1. RuFeP<sub>4</sub> (P2/m, No. 10): DFT-LDA (remark: doubtful: it includes the strain energy of another functional's geometry) E<sub>f</sub> -0.70 eV/atom
2. Sr2TiIrO6 (C2/m): DFT (PBEsol) E<sub>f</sub> -2.51 eV/atom
3. MnPt<sub>4</sub>Cu<sub>3</sub> (Pmmm, No. 47): r2SCAN meta-GGA E<sub>f</sub> -0.33 eV/atom
4. HfSi<sub>5</sub>N<sub>8</sub> (F-43m, No. 216): DFT (PBEsol) E<sub>f</sub> -1.12 eV/atom